Computed values

At the transition-state theory on HSE06-D3(BJ)//r²SCAN+rVV10 level, the etch step (*Ge)SiCl3 + Cl(g) → *Ge• + SiCl4(g) (Cl• breaking the last Si-Ge back bond, from the Si side; once the site has reacted with 2 Cl2; Ge in place of two of the site's Si neighbours) on Cl-terminated Si(100)-(2×1), one Cl per dimer atom (surface area of 1.18 nm² per cell) (remark: this method missed its lab check on barriers; includes the strain of a crowded layer; semilocal DFT tends to lower or remove radicals' barriers) shows a log10 of the surface reaction rate constant in s⁻¹ at 25 °C, from the adsorbed state of 2.5, a log10 of the surface reaction rate constant in s⁻¹ at 250 °C, from the adsorbed state of 6.9 and a log10 of the surface reaction rate constant in s⁻¹ at 600 °C, from the adsorbed state of 9.2.
At the transition-state theory on HSE06-D3(BJ)//r²SCAN+rVV10 level, the reaction (O)2Hf(NEtMe)2* + H2O → (O)2Hf(NEtMe)(OH)* + HNEtMe (co-reactant's ligand exchange; following O-H* + Hf(NEtMe)4 → O-Hf(NEtMe)3* + HNEtMe and then O-H* + O-Hf(NEtMe)3* → (O)2Hf(NEtMe)2* + HNEtMe; the grafted Hf is bonded to two O of the surface) on amorphous SiO2 with 4.1 OH per nm² (1.45 nm² cell) (remark: r2SCAN+rVV10 missed its lab check on barriers; one patch of a glass that a learned potential made; the products lie above the transition state; the reference surface relaxed to a lower form) shows a log10 of the surface reaction rate constant in s⁻¹, starting from the adsorbed state, at 100 °C of 10.9, a log10 of the surface reaction rate constant in s⁻¹, starting from the adsorbed state, at 200 °C of 11.2, a log10 of the surface reaction rate constant in s⁻¹, starting from the adsorbed state, at 300 °C of 11.4 and a log10 of the surface reaction rate constant in s⁻¹, starting from the adsorbed state, at 400 °C of 11.6.